{"formula": "CsCl-type ScCd", "xc": "r²SCAN", "density [g/cm³]": 5.98, "energy above competing phases [meV/atom]": -66, "cohesive energy [eV/atom]": 2.87, "states at Fermi level [per eV per atom]": 0.81}
{"formula": "ordered Hf0.5Ti0.5O2", "sg": "P2/c, monoclinic", "observed": "Hf0.5Ti0.5O2 (Pbcn): density 7.21 g/cm³", "xc": "r2SCAN+U", "density [g/cm³]": 7.23}
{"formula": "Fe3NiP2", "sg": "Pmc21, orthorhombic", "xc": "r²SCAN", "density [g/cm³]": 7.29, "energy above competing phases [meV/atom]": 57, "cohesive energy [eV/atom]": 4.56, "states at Fermi level [per eV per atom]": 0.39}
{"formula": "Cd2Zn", "sg": "Fm-3m, cubic", "xc": "r²SCAN", "density [g/cm³]": 7.50, "energy above competing phases [meV/atom]": 64, "cohesive energy [eV/atom]": 1.14, "states at Fermi level [per eV per atom]": 0.34}
{"formula": "TiVGaN", "sg": "P63mc, hexagonal", "xc": "r²SCAN", "density [g/cm³]": 6.16, "energy above competing phases [meV/atom]": 29, "cohesive energy [eV/atom]": 5.34, "states at Fermi level [per eV per atom]": 0.33}
{"formula": "Sm2RhGe2", "sg": "C2/m, monoclinic", "xc": "r²SCAN", "density [g/cm³]": 8.42, "energy above competing phases [meV/atom]": -2, "states at Fermi level [per eV per atom]": 0.43}
{"formula": "GdCoGa2", "sg": "Cmmm", "xc": "r²SCAN", "density [g/cm³]": 8.10, "energy above competing phases [meV/atom]": 49, "cohesive energy [eV/atom]": 4.11, "states at Fermi level [per eV per atom]": 0.56}
{"formula": "Y2O2(O2)", "sg": "C2/m, monoclinic", "xc": "r²SCAN", "density [g/cm³]": 5.20, "energy above competing phases [meV/atom]": 1, "cohesive energy [eV/atom]": 6.50}
{"formula": "Zr3SiO8", "sg": "I-42m, tetragonal", "xc": "r²SCAN", "density [g/cm³]": 5.53, "energy above competing phases [meV/atom]": 47, "cohesive energy [eV/atom]": 7.24}
{"formula": "CaCu3Ge4O12", "sg": "Im-3", "xc": "r2SCAN+U+rVV10", "density [g/cm³]": 6.34, "energy above competing phases [meV/atom]": 17}
{"formula": "Ag2HgSnSe2S2", "sg": "Pc, monoclinic", "xc": "r2SCAN+rVV10", "density [g/cm³]": 6.06, "energy above competing phases [meV/atom]": 25, "cohesive energy [eV/atom]": 3.02}
{"formula": "B2 CaCd", "xc": "r²SCAN", "density [g/cm³]": 4.55, "cohesive energy [eV/atom]": 1.95, "states at Fermi level [per eV per atom]": 0.592}